First-principles data

Calculations on monoclinic Ag₂Al₂Se₃S (C2) with LDA yield a bulk modulus of 53 GPa.
Calculations on triclinic AlSeCl₇ (P1) with vdW-DF3-opt1 yield a calculated band gap of 2.79 eV.
Calculations on tetragonal In₄BiSb₂Se (I4̄2m) (under biaxial strain of +2% in the (100) plane, other dimensions fixed) with r2SCAN yield a calculated band gap of 0.00 eV.
Calculations on monoclinic SnGe (C2/m) (at 6 gigapascals) with HSEsol yield a volume of 25.6 Å³/atom.
Calculations on hexagonal Li₂Cu₂SeTe (P6̄m2) with PET-MAD-S 1.6 (machine-learned potential) yield a shear modulus (Hill average) of 10.80 GPa, a Young's modulus (Hill average) of 29.98 GPa, an elastic constant C11 of 111.2 GPa, an elastic constant C12 of 89.20 GPa, an elastic constant C13 of 13.78 GPa and an elastic constant C33 of 40.57 GPa.
Calculations on rhombohedral PtNi (R3̄m) ((112̄0) plane strained biaxially by +1%) with SevenNet-l3i5 (machine-learned potential) yield a lowest optical phonon at the zone centre (negative if imaginary) of 127.7 cm⁻¹.
With SOGGA, we obtain for orthorhombic HfTaSi (Ima2) a formation energy of -0.75 eV/atom.
Calculations on ScAu5 (P-62m) with r2SCAN yield a resistivity at 300 K of 22.5 μΩ cm.
With SevenNet-0 (machine-learned potential), we obtain for tetragonal ZrIn₂Al (I4̄m2) a lowest optical phonon at the zone centre (negative if imaginary) of 72.40 cm⁻¹.
With r²SCAN+D3(BJ), we obtain for AgCN (P6mm) (remark: doubtful: it relaxed to a cell whose proportions differ from the given one's by over 8%) an electron effective mass of 0.36 m_e.
With PBEsol, we obtain for Cs6Te2SeS (P3) (on the lattice of Fr6Te2SeS) a calculated smallest direct gap of 1.633 eV.
Calculations on rhombohedral Co₃IrGeSi₃ (R3) with HISS yield a volume of 11.3 Å³/atom.
Calculations on triclinic In₂IBr (P1̄) with HSE06+D3(BJ) (remark: doubtful: it relaxed to a cell whose proportions differ from the given one's by over 8%) yield a volume of 37.4 Å³/atom.
Calculations on SrIrGe2 (R-3m) (+2.25% biaxial strain in the (0001) plane) with r2SCAN (remark: without LO-TO splitting) yield a highest zone-center phonon of 180 cm-1.
With r2SCAN, we obtain for In3AlN3Sb (Cm) a density of 6.280 g/cm³, a mean distance to the nearest neighbour of 2.105 Å, a lattice constant a of 7.640 Å, a lattice constant b of 7.441 Å, a lattice constant c of 6.117 Å and a β of the conventional cell of 125.5 °.
With LDA, we obtain for monoclinic Zr₂PSe₂ (C2/m) a density of states within about 0.4 eV of the Fermi level of 0.337 states/eV per atom.